Calculated properties

When In on the Ge site in zinc-blende Ge0.5Si0.5 (ordered model, charge -1, no free-carrier scattering, 1e20 defects/cm³) is calculated with HSE06 (partly with r2SCAN force constants) + T-matrix and Boltzmann transport (remark: the same calculation in r2SCAN missed its lab check on dopants that give free carriers; the real, disordered material conducts heat much less well), the average inverse relaxation time for phonon-defect scattering at 0.5 THz (force-constant change ΔK only) is 0.0038 ns⁻¹, the average inverse relaxation time for phonon-defect scattering at 1 THz (force-constant change ΔK only) is 0.059 ns⁻¹, the average inverse relaxation time for phonon-defect scattering at 1.5 THz (force-constant change ΔK only) is 0.34 ns⁻¹, the average inverse relaxation time for phonon-defect scattering at 2 THz (force-constant change ΔK only) is 1.9 ns⁻¹, the average inverse relaxation time for phonon-defect scattering at 3 THz (force-constant change ΔK only) is 55 ns⁻¹ and the average inverse relaxation time for phonon-defect scattering at 4 THz (force-constant change ΔK only) is 31 ns⁻¹.